Calculated properties

Q: What does HSE06 give for Ge_O (2-fold site) in palmierite-type Ba₃Nb₂O₈ (substitution level 1/32)?
A: The calculated largest energy gap near the Fermi level is 1.969 eV, the calculated E_gap (HOMO-LUMO) is 1.969 eV, the total magnetic moment per cell is 2 μ_B and the maximum spin magnetic moment on a single atom is 0.632 μ_B.